Computed values

At the ωB97X-D3(BJ) level, gaseous Zr(OiPr)4⁺ (doublet, cation of: tetraisopropoxozirconium) shows a shortest centre–ligand Zr–O bond distance of 1.885 angstrom, a center-to-ligand d$_{max}$(Zr–O) of 2.219 angstrom, a narrowest O–Zr–O angle of 103 deg and a largest angle subtended at Zr by two O atoms of 113 deg.

At the ωB97X-D3(BJ) level, gaseous Zr(OMe)4(CO)⁻ (doublet, anion of: carbonyltetramethoxozirconium) shows a shortest centre–ligand Zr–O bond distance of 1.995 angstrom, a center-to-ligand d$_{max}$(Zr–O) of 2.020 angstrom, a center-to-ligand Zr-C separation of 2.284 angstrom, a minimum bond angle θ(C–Zr–O) of 80 deg, a max. bond angle C-Zr-O of 126 deg and a narrowest O–Zr–O angle of 92 deg.

At the PBE0-D3(BJ) level, gaseous [Zr(OH)4]2 shows a shortest Zr-O distance, centre to ligand of 1.935 angstrom, a max. Zr-O bond length (central atom to ligand) of 2.176 angstrom, an IAO partial charge of the central Zr atom of 1.70 e, a net Bader charge on the Zr center of 2.72 e and a central atom–central atom distance of 3.589 angstrom.

According to ωB97X-D3(BJ), gaseous Zr(OiPr)4⁻ (doublet, anion of: tetraisopropoxozirconium) (remark: the ion is at best metastable) has a shortest centre–ligand Zr–O bond distance of 2.020 angstrom, a center-to-ligand d$_{max}$(Zr–O) of 2.045 angstrom, a narrowest O–Zr–O angle of 89 deg and a largest angle subtended at Zr by two O atoms of 154 deg.